At the DFT-r2SCAN level, an O atom (bonded to 1 In, 1 Ga and 1 Zn; 1.59 Å from the defect) at an O vacancy holding two H (charge +2; as one H on metal and a hydroxyl; the missing O was bonded to 2 In, 1 Ga and 1 Zn; nearest metals Ga at 2.0 Å, In at 2.2 Å, Zn at 2.5 Å, In at 2.5 Å and Zn at 3.2 Å) in amorphous InGaZnO4 (a-InGaZnO4) (remark: not checked against measurements; a learned potential made the glass; without the cell's charged background, about 0.2 eV higher per unit of positive charge; with the core hole its sign may differ) shows an initial-state chemical shift of the O 1s binding energy from its mean in the defect-free film of 0.20 eV and an O 1s BE shift (initial state only, same atom, defective minus pristine) of 0.53 eV.